Calculated properties

| Compound | System | Method | Remark | Solution energy E_sol of Al from corundum and H2O, with release of monoclinic HfO2 [eV per Al] | Δ(E_vac,near − E_vac,far) on doping (faces near to and far from the dopants) [eV] |
|---|---|---|---|---|---|
| freestanding HfO2 membrane with (101) faces and 6 cation layers, derived from the tetragonal P42/nmc polymorph | indexed on a 3.6 × 3.6 × 5.2 Å cell, bare, doped with 1 Al for Hf and 1 interstitial H per 45 Å² cell, dopants in the outermost cation layer | LDA on r2SCAN+rVV10 geometries | not checked against measurements; includes the doped film's leaving its phase | -0.729 | -2.57 |